Formula  Space group  System  Method  Result
SrBrF₅  P1̄  (001) surface  DFT (r2SCAN)  surface energy γ 0.23 J m⁻²
ZrKS₂  R3̄m  -  DFT (r2SCAN)  bulk modulus K 61 GPa
Co₂ZnSe₄  P3m1  -  r²SCAN+rVV10  mean free path above which phonons carry half of the heat at room temperature (Boltzmann transport, r²SCAN) 22.4 nm; τ_4ph⁻¹/τ_tot⁻¹ for heat-carrying modes (r2SCAN-BTE, T = 300 K) 19.0 %
Zn₃Li₂O₄  I4̄3m  -  DFT (r2SCAN)  Fröhlich electron–LO-phonon coupling constant α for the conduction band 1.41; large electron polaron binding energy 90.3 meV; large-polaron mass m_pol (electrons) 0.424 m_0; Fröhlich αh 3.26; large hole polaron binding energy 215.6 meV; large-polaron mass m_pol (holes) 4.161 m_0
KHg2NbMo2Te2Se4  Cm  -  DFT (r2SCAN)  average volume per atom 25.1 A^3/atom
Al₆AgCu₅Si₁₁P₂₀Se₄  P1  -  hybrid DFT (HSE06)  calculated Eg^dir 2.11 eV; calculated Eg (with SOC) 1.99 eV; calculated density 3.35 g/cc; energy relative to competing phases 25 meV atom⁻¹
Zn₁₃Sb₄As₆  P1  temperature: 300  Boltzmann equation in PET-MAD, on a structure that the potential relaxed and DFT didn't  MLIP-predicted mean relative line width of the phonon modes at room temperature from the Peierls-Boltzmann equation 10.92 %
BiAsO3  Pnn2  -  a fit to the RPA's screening (on r²SCAN's bands)  range-separation parameter 1.31 Å⁻¹